{"compound": "underdense amorphous InGaZnO4 of density 5.53 g/cm³", "system": "Ga atom (bonded to 4 O; 3.10 Å from the defect) at an O vacancy holding one H (charge -1; as H on metal; the missing O was bonded to 1 In, 1 Ga and 1 Zn; nearest metals Ga at 1.8 Å, Zn at 1.9 Å, In at 2.6 Å, Ga at 2.8 Å and Ga at 3.4 Å)", "method": "LAK on r²SCAN geometries", "remark": "such values missed their lab check; a learned potential made the glass; metals trap two of the electrons, and in HSE06 such forms are almost never as stable as charge +1", "NQCC C_Q for Ga-71 [MHz]": 10.3}